{"formula": "ZrPI", "case": "2D sheet, +2% in-plane biaxial strain", "xc": "PET-MAD-S 1.6 (machine-learned potential)", "remark": "without LO-TO splitting", "highest-frequency Γ mode without LO–TO splitting [1/cm]": 294}
{"formula": "Zn2SSe", "sg": "P-4m2", "xc": "Stillinger-Weber (force field)", "remark": "without LO-TO splitting", "highest-frequency Γ mode without LO–TO splitting [1/cm]": 441}
{"formula": "WVCN", "sg": "P2/m", "xc": "PET-OMat-S (machine-learned potential)", "remark": "without LO-TO splitting", "highest-frequency Γ mode without LO–TO splitting [1/cm]": 795}
{"formula": "GaAlP2", "sg": "P3m1", "case": "at 1 GPa", "xc": "SevenNet-l3i5+D3(BJ) (machine-learned potential)", "remark": "without LO-TO splitting", "highest-frequency Γ mode without LO–TO splitting [1/cm]": 427}
{"formula": "Cs2Cd2Br3F3", "sg": "R-3m", "xc": "SevenNet-0 (machine-learned potential)", "remark": "without LO-TO splitting", "highest-frequency Γ mode without LO–TO splitting [1/cm]": 300}
{"formula": "MgSnN2", "sg": "P3m1", "xc": "PBEsol", "remark": "without LO-TO splitting", "highest-frequency Γ mode without LO–TO splitting [1/cm]": 658}
{"formula": "PtPdSi2", "sg": "P2_1", "xc": "PET-OMat-S (machine-learned potential)", "remark": "without LO-TO splitting", "highest-frequency Γ mode without LO–TO splitting [1/cm]": 396}
{"formula": "rutile stannic oxide", "sg": "P4_2/mnm", "xc": "PBE", "remark": "without LO-TO splitting", "highest-frequency Γ mode without LO–TO splitting [1/cm]": 707, "measured": "highest zone-centre phonon = 776 cm⁻¹ (rutile, single crystal, B2g, Raman)"}